DFT results

Crystal & Space group & Functional & Density ρ [g/cm^3] & Energy relative to competing phases [meV atom⁻¹] & Cohesive energy [eV atom⁻¹] & DOS at EF [per eV per atom] \\
\hline
Gd7Ni2Te2 & Imm2, #44 & r2SCAN+rVV10 & 8.26 & 11 & 4.79 & 0.77 \\